First-principles data

Task: estimate the DFT (r2SCAN) result for an oxygen self-interstitial next to tin incorporated on the silicon sublattice (O$_{\mathrm{i}}$–Sn$_{\mathrm{Si}}$) in quartz (SiO$_2$) (space group P3$_2$21) (charge +2, C1 symmetry, atom: the defect's O, with 1 O as neighbours).
Answer: single-atom (Einstein) wavenumber (stiffest axis, with all other atoms held) 1051 cm-1, single-atom (Einstein) wavenumber (middle axis, with all other atoms held) 216 cm-1 and single-atom (Einstein) wavenumber (softest axis, with all other atoms held) 97 cm-1

Q: What does B2GP-PLYP-D3(BJ)//ωB97X-D3(BJ) give for gas-phase Mo(C$_2$H$_4$)(CO)$_3$ fragmentation yielding Mo(C$_2$H$_4$)(CO)$_2$ and CO (remark: not checked against measurements)?
A: The bond dissociation energy at 0 K is 2.01 eV.

Q: What does PBEsol + Boltzmann transport with a constant relaxation time give for Ba$_4$Bi$_3$ (space group I$\bar{4}$3d) (r2SCAN structure) (remark: the same calculation in r2SCAN missed its lab check on Hall coefficients for a constant mean free path; without dispersion, so weakly bound layers or chains may lie too far apart)?
A: The ordinary weak-field Hall coefficient at 295 K (negative if electron-like) is 54.4 ×10⁻¹⁰ m³/C.

Q: What does LAK give for interstitial H in a stack of amorphous Al$_2$O$_3$ sandwiched between W(110) electrodes, with an excess of 6.2 O per nm² (3.8 Å inside the electrode from interface 1, 8.8×10¹³ per cm²) (remark: one site in one model; unstable Bader basins)?
A: The Bader charge of the H atom is -0.66 e.

Q: What does DFT (r2SCAN) give for O vacancy with 2 added H atoms near the amorphous HfO$_2$/amorphous InGaZnO$_4$ interface (2.4 Å into the amorphous InGaZnO4 from interface 1) (remark: one site in one model; the passivant doesn't stay bonded at the defect; this method missed its lab check)?
A: The O-H bond length (charge state +4) is 0.990 Å, the harmonic O-H stretch wavenumber (charge state +4) is 3282 cm-1, the anharmonic O-H stretch wavenumber (charge state +4) is 2983 cm-1, the harmonic O-D stretch wavenumber (charge state +4) is 2389 cm-1 and the anharmonic O-D stretch wavenumber (charge state +4) is 2233 cm-1.

Q: What does transition-state theory on r2SCAN+rVV10 give for one adsorbed Ru atom on a (110)-oriented Mo substrate compressed by 3% along both in-plane directions (remark: not checked against measurements)?
A: The rate per path of hopping in the easiest direction (25 °C) is 0.34 s⁻¹, the rate per path of hopping in the easiest direction (100 °C) is 130 s⁻¹, the rate per path of hopping in the easiest direction (250 °C) is 110000 s⁻¹ and the rate per path of hopping in the easiest direction (400 °C) is 4.7e+06 s⁻¹.

Task: estimate the PBEsol (partly with r2SCAN force constants) + T-matrix and Boltzmann transport result for Ge on Ga's site in zinc-blende GaSb (space group F-43m) (charge +1, no free-carrier scattering, 1e20 defects/cm³) (remark: the same calculation in r2SCAN missed its lab check on dopants that give free carriers; the defect's scattering is probably a little low; the change in the bonds probably reaches beyond the atoms calculated; the host's gap nearly or wholly closes in this functional).
Answer: lattice thermal conductivity at 300 K (with only the defect's force-constant change) 28.0 W/(m K)

Q: What does B2GP-PLYP-D3(BJ)//ωB97X-D3(BJ) give for the gas-phase dissociative ionization e⁻ + ZnMe(OiPr) → ZnMe⁺ + OiPr + 2 e⁻ (remark: not checked against measurements)?
A: The thermochemical threshold energy at 0 K is 11.10 eV.